When PdPt2NiGe2 in P3m1 is calculated with GGA-PBEsol, the lowest optical phonon frequency at Γ (imaginary shown as negative) is 85.28 cm⁻¹. When Ta2W3Mo4 in P-3m1 is calculated with GGA-PBEsol, the lowest optical phonon frequency at Γ (imaginary shown as negative) is 118.0 cm⁻¹. When Sc6Sn2Si in P-62m is calculated with GGA-PBEsol, the lowest optical phonon frequency at Γ (imaginary shown as negative) is 91.70 cm⁻¹. When FePt4Ni3 in I4/mmm is calculated with EAM (force field), the lowest optical phonon frequency at Γ (imaginary shown as negative) is 77.68 cm⁻¹.